DFT-PBEsol run on anatase TiO2 with 1 Al for Ti and 1 interstitial Li in 16 formula units, lowest arrangement found, stress-free, space group C2, the ideal anatase cell's axes a ≤ b (remark: the same calculation in PBEsol on the r2SCAN+rVV10 structure missed its lab check) finished: optical dielectric constant ε_opt (E ∥ a) = 6.54, ion-clamped dielectric constant along b = 6.54, optical-frequency dielectric constant for E ∥ c = 6.01